DFT results

Calculations on the Mg-Mg pair (Mg on Cu's site) in Cu (Fm-3m) (supercell, N_sites = 108) with PBEsol on rescaled r2SCAN geometries (remark: not checked against measurements; only an order of magnitude, with no vibrational entropy) yield a common logarithm of the equilibrium pair formation constant at 100 °C (pairs over the product of unbound solutes, each normalised per host atom, at infinite dilution) of 1.3 and a common logarithm of the equilibrium pair formation constant at 400 °C (pairs over the product of unbound solutes, each normalised per host atom, at infinite dilution) of 1.3. With RPBE on rescaled r2SCAN geometries, we obtain for the Mn-N pair (Mn on Co's site and interstitial N) in Co (Fm-3m) (supercell, N_sites = 108) (remark: not checked against measurements; the functionals find different magnetic states; only an order of magnitude, with no vibrational entropy) a common logarithm of the equilibrium pair formation constant at 100 °C (pairs over the product of unbound solutes, each normalised per host atom, at infinite dilution) of 4.0 and a common logarithm of the equilibrium pair formation constant at 400 °C (pairs over the product of unbound solutes, each normalised per host atom, at infinite dilution) of 2.6. With r²SCAN, we obtain for the Al-Cl pair (Al on Ru's site and Cl off-centre on a vacant Ru site) in Ru (P6_3/mmc) (supercell, N_sites = 96) (remark: not checked against measurements; may include binding to the vacancy beside Cl; the interaction reaches far, so further shells and periodic images may matter; only an order of magnitude, with no vibrational entropy) a common logarithm of the equilibrium pair formation constant at 100 °C (pairs over the product of unbound solutes, each normalised per host atom, at infinite dilution) of 3.7 and a common logarithm of the equilibrium pair formation constant at 400 °C (pairs over the product of unbound solutes, each normalised per host atom, at infinite dilution) of 2.5.